| compound | symmetry | system | method | remark | result | expt. |
|---|---|---|---|---|---|---|
| Cd6S4TeSe | C222 | - | PBE | - | cell volume per atom 28.2 Å^3/atom | - |
| Li3Al2GaO6 | P31m | (10-10) facet, t_film = 4.6 Å | r²SCAN | - | theoretical minimum direct energy gap 2.777 eV | - |
| GeSb2Te4 | - | neutral Sb vacancy (site 1 of 2) in a sheet, 28-atom cell, from the pure elements | PBE | - | E_f 0.96 eV | - |
| α-PbO2-type SnO2 | - | (100) facet, t_film = 4.7 Å | PBEsol | - | surface energy 1.63 J m⁻² | - |
| 3R-Nb2CS2 | - | 2D slab, 2L | PBE+D3(BJ) | - | cleavage energy 0.62 J m⁻² | - |
| wurtzite CdO | - | (10-10) facet, t_film = 6.3 Å | r²SCAN | - | E_vac − E_VBM 6.06 eV | - |
| Ba2RuSnO6 | Fm-3m | - | MACE-MPA-0 (machine-learned potential) | - | cell volume per atom 14.2 Å^3/atom | - |
| Al3AsPSb | C2221 | - | PET-OMat-S (machine-learned potential) | - | modulus of rigidity (Hill average) 35.72 GPa; polycrystalline Young's modulus (Hill) 90.40 GPa; highest zone-center phonon frequency of the computed cell 390.4 cm-1; alloy formation enthalpy from the I-4m2 parent compounds Al3As2Sb and Al3P2Sb -0.021 meV per atom; Poisson's ratio from the Hill-averaged bulk and shear moduli 0.265; hardness (Vickers, empirical estimate) 5.394 GPa | - |
| Ta2NbGe3Si3 | C2 | (001) facet, t_film = 20.0 Å | PBE | doubtful: it includes the strain energy of another functional's geometry | surface energy 1.98 J m⁻² | - |
| LaCoNi4 | Cmmm | - | r²SCAN | doubtful: it includes the strain energy of another functional's geometry | formation energy -0.18 eV/atom | LaCoNi4 (CaCu5 type, P6/mmm): formation enthalpy = -147.3 kJ/mol (298 K) |
| InGaSeTe | R3m | - | HSE06@PBE | - | theoretical band gap 0.86 eV | - |
| W2S3Se | P-3m1 | - | PBE+D3(BJ) | - | a-axis lattice constant 3.184 Å; lattice parameter c 24.61 Å | - |